Calculated properties

r²SCAN predicts that Ag2Au3Zn2 (Immm) has a formation energy of -0.1 eV/atom.
r²SCAN predicts that orthorhombic Ni₂SnBi (No. 59) has a formation energy of -0.1 eV/atom.
r²SCAN predicts that Ba12Au5In (Immm) has a formation energy of -0.5 eV/atom.
r²SCAN gives Y2Pd4InGe3 (P-4m2) a formation energy of -0.8 eV/atom.
r2SCAN+U predicts that triclinic CsAg₂PuBr₆ (No. 2) has a formation energy of -1.4 eV/atom.
r²SCAN predicts that hexagonal MgZr₅Zn₃ (No. 193) has a formation energy of -0.2 eV/atom.
r²SCAN gives cubic LaCu₂In (No. 225) a formation energy of -0.3 eV/atom.
r²SCAN predicts that monoclinic Zr₂Cr₃Mn (No. 12) has a formation energy of 0.0 eV/atom.
r2SCAN+U+rVV10 predicts that monoclinic TlCuMnCl₅ (No. 15) has a formation energy of -1.1 eV/atom.
r²SCAN gives hexagonal Ni₂Co₃S₈ (No. 186) a formation energy of -0.4 eV/atom.
r²SCAN gives LiAlS2 (Pna21) a formation energy of -1.5 eV/atom.
r²SCAN gives La2YMnS5 (Cmc21) a formation energy of -2.2 eV/atom.
r²SCAN predicts that monoclinic SrRuF₅ (No. 15) has a formation energy of -2.9 eV/atom.
r²SCAN predicts that rhombohedral CaRh₃Ge₇ (No. 167) has a formation energy of -0.5 eV/atom.
r2SCAN+rVV10 predicts that monoclinic Ba₂PdUS₆ (No. 12) has a formation energy of -1.6 eV/atom.
r²SCAN predicts that monoclinic Ba₅Pd₂ (No. 15) has a formation energy of -0.4 eV/atom.